DFT results

With r2SCAN, we obtain for ZnInPO (space group Pmc21) a reflectance at 589 nm of 26.24 %, a refractive index at 589 nm of 2.989, a k (589 nm) of 0.545, a refractive index at 193 nm of 1.929 and a k (193 nm) of 2.008. With MS0, we obtain for A15 Cr3Rh a computed energy gap of 0.00 eV. In experiments on it, the band gap is 0 eV (A15, a metal, no gap). With rSCAN, we obtain for D019 Ti3Sn (space group P6_3/mmc) a density of states within about 0.4 eV of the Fermi energy of 1.119 states/eV per atom. Calculations on tetragonal Ti2TaMoCu2 (space group P4mm) ((1+1) SL) with PBEsol yield a volume of 14.6 Å³/atom. Calculations on rhombohedral Rh2PtAl4 (space group R-3m) with LDA (VWN) yield a density of states within about 0.4 eV of the Fermi energy of 0.281 states/eV per atom. With TM, we obtain for MoWFe6 (space group C2/m) (2 + 2 superlattice) a net magnetization of 1.45 Bohr magnetons per atom. Calculations on orthorhombic CaCe3Se2S2 (space group Pmm2) ((2+2) SL) with PBEsol yield a net magnetization of 0.30 Bohr magnetons per atom. Calculations on Ca6Mg2CN (space group P4/mmm) (1 + 1 superlattice) with optB88-vdW yield a density of states within about 0.4 eV of the Fermi energy of 0.883 states/eV per atom. With r2SCAN, we obtain for orthorhombic CoPdGe2 (space group Pmc2_1) ((1+1) SL) a density of states within about 0.4 eV of the Fermi energy of 0.320 states/eV per atom. Calculations on hexagonal Y2Co3Ru3Ni4 (space group P6/mmm) ((1+1) SL) with PBEsol yield a volume of 14.1 Å³/atom. With LDA, we obtain for MnAlB (space group C2/m) a density of states within about 0.4 eV of the Fermi energy of 0.354 states/eV per atom. With HSE06, we obtain for HfTe2 (space group P63mc) (remark: doubtful: it includes the strain energy of another functional's geometry) a ΔHf of -0.97 eV/atom. Calculations on tetragonal CuPdSn (space group I4/mmm) with MACE-MPA-0 (machine-learned potential) yield a C44 of 35.93 GPa, a highest Γ-point phonon frequency of the simulation cell of 185.3 cm-1, a Hill-averaged Poisson ratio of 0.370, a polycrystalline longitudinal sound velocity of 3.934 km/s, a transverse sound velocity vt of the polycrystalline aggregate of 1.789 km/s and a Debye characteristic temperature from elastic data of 232.6 K. With HSE06, we obtain for cubic BaSrFeRuO6 (space group F-43m) ((1+1) SL) (remark: not the ground state; doubtful: two programs disagree under PBEsol) a net magnetization of 0.80 Bohr magnetons per atom. With r2SCAN, we obtain for CdHgMg4S2Te3Se (space group Cm) (1 + 1 superlattice) (remark: doubtful: the cells may differ in a second way, such as a distortion that only some of them made, so their differences needn't come from the stated change) a computed energy gap of 1.12 eV. Calculations on a freestanding sheet of Mg2Ga2S5 (bilayer, 0° twist, S atop Ga) with r²SCAN+D4 yield a computed energy gap of 1.89 eV.